First-principles data

orthorhombic IrRu7O16 (space group Immm) was studied in DFT (r2SCAN), where its elongation of the equilibrium shape equals 1.11, its flatness of the equilibrium shape equals 1.024, its mean surface energy of the equilibrium shape equals 1.48 J/m², its formation energy of a 5 nm particle equals -1.036 eV per atom and its sphericity of the equilibrium shape equals 0.90.
tetragonal AuMg2BS4 (space group I-42m) was studied in hybrid DFT (HSE06), where its volume equals 19 Å³ per atom.
Within r2SCAN+rVV10, trigonal GdCa2O3 (space group P-3m1) is found to have a shear modulus of 85 GPa and a Young's modulus of 211 GPa.
Within DFT (r2SCAN), a neutral O vacancy in Mn7Si3O14 (space group P21) is found to have a change of the net moment by a vacancy of 0.00 μB.
monoclinic V5Te4 (space group C2/m) was studied in r2SCAN+rVV10, where its formation energy equals -0.5 eV per atom.
Within DFT (r2SCAN), the monoclinic WFeNdNaO6(001) surface (space group P21) (remark: may be polar) is found to have a surface energy of 1.1 J/m².
The (110) surface of CoIr3 (space group Pm-3m) was studied in DFT (r2SCAN), where its work function equals 4.9 eV.
monoclinic ferric sulfate (Fe2(SO4)3) (space group P21/c) was studied in r2SCAN+U, where its shear modulus equals 42 GPa and its Young's modulus equals 102 GPa.
Within DFT (r2SCAN), orthorhombic Sn2AgSb3 (space group Immm) is found to have a volume of 27 Å³ per atom.
Within DFT (r2SCAN), tetragonal Zn7Cd8PtSi16P32 (space group I-4) is found to have a bulk modulus of 89 GPa.
tetragonal Co2BaB2 (space group I4/mmm) was studied in DFT (r2SCAN), where its density equals 6.16 g/cm³, its energy above competing phases equals 14 meV/atom, its cohesive energy equals 4.97 eV/atom and its states at Fermi level equals 0.34 per eV per atom.
Interstitial Co in Nb2RuB2 (space group P4/mnc) was studied in DFT (r2SCAN) (remark: with the framework broken), where its binding energy of one added Co atom equals -4.67 eV.
Within DFT (r2SCAN), Ce2Pd9Sb3 (space group Cmcm) is found to have a formation energy of -0.7 eV per atom.
Zn3BeTe4 (space group P-43m) was studied in the study of doping limits (r2SCAN+rVV10, against HSE06's band edges), where its n-type doping limit below the conduction-band bottom equals 1.06 eV, its p-type doping limit above the valence-band top equals -0.69 eV and its higher doping limit equals 1.06 eV.
trigonal Mg4Sb2O9 (space group P-3c1) was studied in r2SCAN+rVV10, where its net magnetic moment equals 0.0 μB per atom.
Within DFT (r2SCAN), monoclinic IrGaO4 (space group P21/c) is found to have a shear modulus of 109 GPa and a Young's modulus of 283 GPa.
Within DFT (r2SCAN), a dilute Zn solute in Ti4N5 (space group I4/m) is found to have a heat of solution of Zn of 0.84 eV, a heat of solution of Zn at saturation of 1.12 eV and a change of volume by one atom of Zn of 3.4 Å³.
X2-scandium oxyorthosilicate was studied in DD-RSH-CAM, where its computed band gap by DD-RSH-CAM equals 8.38 eV.
Within DFT (r2SCAN), the cubic BeRh2V(110) surface (space group Fm-3m) is found to have an adsorption energy of C by r2SCAN of 1.705 eV, an adsorption energy of CH3 by r2SCAN of 0.02 eV and an adsorption energy of C less that of CH3 by r2SCAN of 1.68 eV.
Within RPBE, the chalcopyrite ZnSiSb2(100) surface is found to have an adsorption energy of O by RPBE of -1.04 eV, an adsorption energy of CO by RPBE of -0.42 eV and an adsorption energy of O less that of CO by RPBE of -0.62 eV.
Within HSEsol, monoclinic Ga16Te8Se31S (space group Cm) is found to have a computed band gap of 2.2 eV.
Within r2SCAN+rVV10, Er4Sb3 (space group I-43d) is found to have a density of 9.33 g/cm³, an energy above competing phases of 44 meV/atom and a states at Fermi level of 0.88 per eV per atom.
Within DFT (r2SCAN), PtIn31S32 (space group P1) (remark: the magnetic order is undecided) is found to have a largest atomic moment of 0.41 μB, a magnetisation of 0.01 T and a lead of parallel spins over the best other order of 0.0 meV per magnetic atom.
The (01-13) surface of HgBiP (space group P3m1) was studied in r2SCAN+rVV10, where its surface energy equals 0.5 J/m².